Formula & Space group & System & Theory & ω at 50% κ_ph accumulation (100 nm grains) [cm⁻¹] & ω at 90% κ_ph accumulation (100 nm grains) [cm⁻¹] \\
\hline
Sr4MgFe2O6S2 & P-4m2 & at 300 K & DFT (r2SCAN) & 88 & 326 \\
orthorhombic VCdO3 & Pnma & at 300 K & r2SCAN+U & 66 & 451 \\
trigonal V2O2CN2 & P-3m1 & at 600 K & DFT (r2SCAN) & 150 & 311 \\
rhombohedral RuCa3O6 & R-3 & at 300 K & DFT (r2SCAN) & 78 & 197 \\
orthorhombic SnPdS & Pca21 & at 300 K & DFT (r2SCAN) & 63 & 111 \\
SrMnO(BO3) & Pnma & at 300 K & r2SCAN+U & 73 & 340 \\
monoclinic ScYO2Se & P21/m & at 600 K & DFT (r2SCAN) & 87 & 412 \\
Ba6AsP3 & R3 & at 300 K & r2SCAN+rVV10 & 35 & 97 \\
orthorhombic NiY2BaO5 & Immm & at 300 K & r2SCAN+U & 88 & 303 \\
wurtzite-stannite CZGS & - & at 300 K & DFT (r2SCAN) & 54 & 116 \\
Ba3CoRu2O9 & Cmcm & at 300 K & r2SCAN+U & 66 & 251 \\
BaBiO(AsO4) & P-1 & at 600 K & DFT (r2SCAN) & 40 & 420 \\
tetragonal ordered CaTe0.2Se0.8 & I4/m & at 300 K & r2SCAN+rVV10 & 84 & 129 \\
double perovskite RuLa2LiO6 & - & at 300 K & DFT (r2SCAN) & 56 & 178 \\
monoclinic MnBaSi2S6 & C2/c & at 300 K & DFT (r2SCAN) & 54 & 411 \\
orthorhombic TiSc2O5 & Cmc21 & at 300 K & DFT (r2SCAN) & 104 & 308 \\
tetragonal In2MnCuTe4 & I-42m & at 300 K & r2SCAN+rVV10 & 32 & 81 \\
Ga4Cr2O9 & P-3c1 & at 300 K & r2SCAN+U & 104 & 233 \\
tetragonal SiTe2 (silicon ditelluride) & I-42d & at 300 K & r2SCAN+rVV10 & 41 & 119 \\
tetragonal Zn2CdMgS4 & I-42m & at 300 K & DFT (r2SCAN) & 53 & 131 \\
tetragonal CuBO2 & I-42d & at 600 K & DFT (r2SCAN) & 319 & 749 \\
orthorhombic RhAgGeS4 & Imma & at 300 K & DFT (r2SCAN) & 61 & 191 \\
CaYAsSe & R3m & at 600 K & r2SCAN+rVV10 & 87 & 143 \\
orthorhombic Nb3AgO8 & Ibam & at 300 K & DFT (r2SCAN) & 133 & 568 \\
orthorhombic KCuO2 (potassium cuprate(III)) & Cmcm & at 600 K & DFT (r2SCAN) & 167 & 371 \\
rhombohedral UTm6O12 & R-3 & at 300 K & DFT (r2SCAN) & 59 & 229 \\
Ca6Co(CN2)2N3 & P21212 & at 600 K & DFT (r2SCAN) & 81 & 225 \\
hexagonal BiSr3N & P63/mmc & at 300 K & r2SCAN+rVV10 & 63 & 191 \\
ZrRuI6 & P31m & at 600 K & r2SCAN+rVV10 & 35 & 77 \\
monoclinic AsP3 & Cm & at 300 K & r2SCAN+rVV10 & 100 & 178 \\
YSF & Pnma & at 300 K & DFT (r2SCAN) & 79 & 232 \\
RbLaF4 & Pnma & at 300 K & DFT (r2SCAN) & 54 & 145 \\